Computed values

Be + O system (two neutral atoms in free space), unrestricted formalism, lowest electronic state obtained | scalar-relativistic r2SCAN | expectation value of S² at a separation of 0.25 Å 0.00 | expectation value of S² at a separation of 0.3 Å 0.00 | expectation value of S² at a separation of 0.35 Å 0.00 | expectation value of S² at a separation of 0.4 Å 0.00 | expectation value of S² at a separation of 0.45 Å 0.00 | expectation value of S² at a separation of 0.5 Å 0.00
Ge + As system (two neutral atoms in free space), unrestricted formalism, lowest electronic state obtained | scalar-relativistic r2SCAN | expectation value of S² at a separation of 0.25 Å 0.75 | expectation value of S² at a separation of 0.3 Å 0.75 | expectation value of S² at a separation of 0.35 Å 0.75 | expectation value of S² at a separation of 0.4 Å 0.75 | expectation value of S² at a separation of 0.45 Å 3.76 | expectation value of S² at a separation of 0.5 Å 0.75